Simulation summary

[r2SCAN] Cl3Cu3H6O6Y (space group #164): minimum O–H interatomic distance = 0.98 Å, minimum Cu–O interatomic distance = 1.97 Å, minimum H–Cl interatomic distance = 2.34 Å, minimum Y–O interatomic distance = 2.36 Å
[r²SCAN+rVV10] alpha-O2Pt (space group #164): minimum Pt–O interatomic distance = 2.03 Å
[r2SCAN] LaNb7O12 (space group #14): minimum Nb–O interatomic distance = 1.95 Å, minimum La–O interatomic distance = 2.41 Å
[r2SCAN] NaCl-type AsDy: minimum Dy–As interatomic distance = 2.90 Å
[r²SCAN+rVV10] ordered Mg0.5Cd0.5Te0.5Se0.5 (space group #160): minimum Mg–Se interatomic distance = 2.63 Å, minimum Cd–Se interatomic distance = 2.65 Å, minimum Cd–Te interatomic distance = 2.78 Å
[r²SCAN+rVV10] Ba3Fe3Se7 (space group P63mc): minimum Fe–Se interatomic distance = 2.32 Å, minimum Ba–Se interatomic distance = 3.17 Å
[r²SCAN+U] MoO6ScSr2 (space group #14): minimum Mo–O interatomic distance = 1.92 Å, minimum Sc–O interatomic distance = 2.06 Å, minimum Sr–O interatomic distance = 2.55 Å
[r²SCAN+U] gillespite II (BaFeO10Si4): minimum Si–O interatomic distance = 1.58 Å, minimum Fe–O interatomic distance = 1.95 Å, minimum Ba–O interatomic distance = 2.74 Å